DFT results

BiCuCaBaO5 in P4mm by GAM => density of states within about 0.4 eV of the Fermi level 0.222 states/eV per atom, largest spin moment on one atom 0.000 μB
Y4O in Pm-3m, hafnium on the yttrium site (Hf_Y) (12-fold site), 1 in 32 by r2SCAN+SOC => density of states within about 0.4 eV of the Fermi level 1.167 states/eV per atom
In4Al2N3P3 in Cm, S substituting for P (next to 2 Al and 2 In), 1 in 9 by DFT (r2SCAN) => density of states within about 0.4 eV of the Fermi level 0.070 states/eV per atom
TiTaSi in P31m, neutral Ta-on-Ti antisite, 27-atom cell by SOGGA11 => density of states within about 0.4 eV of the Fermi level 0.815 states/eV per atom
Nb2MoZn in P4/mmm, Cu substituting for Zn, 25% Cu by DFT (r2SCAN) => density of states within about 0.4 eV of the Fermi level 0.565 states/eV per atom
Fe4MnSc in F-43m by BEEF-vdW => density of states within about 0.4 eV of the Fermi level 1.147 states/eV per atom, spin polarisation near the Fermi level -10.15 %, largest spin moment on one atom 3.508 μB
Al6CuPdBa2 in R-3m, strontium on the barium site (Sr_Ba), 1 in 8 by optB88-vdW => density of states within about 0.4 eV of the Fermi level 0.302 states/eV per atom
Al6CoRh2Ru3 in C2/m by DFT (PBEsol) (remark: doubtful: the average over energy may be far from the value at the Fermi level itself, and can even change the other way) => density of states within about 0.4 eV of the Fermi level 0.485 states/eV per atom
AlMo5Nb6 in C2/m by hybrid DFT (HSE06) => density of states within about 0.4 eV of the Fermi level 0.501 states/eV per atom
RuFeIr4 in Pmmm, neutral Ru vacancy, 36-atom cell by HSE12s => density of states within about 0.4 eV of the Fermi level 0.666 states/eV per atom, spin polarisation near the Fermi level -6.88 %, net spin moment of the cell 20.33 μB, largest spin moment on one atom 3.763 μB
InAu2Ca in P63/mmc, gallium on the indium site (Ga_In), 1 in 8 by DFT-LDA => density of states within about 0.4 eV of the Fermi level 0.390 states/eV per atom
InHf5N4 in C2/m by BEEF-vdW => density of states within about 0.4 eV of the Fermi level 0.544 states/eV per atom